Calculated properties

tricalcium aluminate [I4/mmm] by DFT-r2SCAN => ⟨V_Bader⟩(Ca) 11.3 Å^3, ⟨V_Bader⟩(Al) 3.4 Å^3, ⟨V_Bader⟩(O) 14.2 Å^3